PBEsol gives a (11-20) slab of Sr2CuSi (strontium copper silicide) (R3m) (slab thickness = 10.4 Å) a surface formation energy of 0.74 J m-2.
HSEsol predicts that CV2 (Pbcn) has an electronic density of states near the Fermi level (within about 0.4 eV) of 0.366 states/eV per atom.
r2SCAN-L predicts that Ti-site Pd (Pd_Ti) in NiAs-type TiSe (on 1 of 18 sublattice sites) (remark: doubtful: it includes the strain energy of another functional's geometry) has a substitution energy E_sub of 1.36 eV.
LDA gives Ta-site Sn (Sn_Ta) in rhombohedral Ba2BiTaO6 (on 1 of 4 sublattice sites) (remark: doubtful: it includes the strain energy of another functional's geometry) a substitution energy E_sub of 6.63 eV.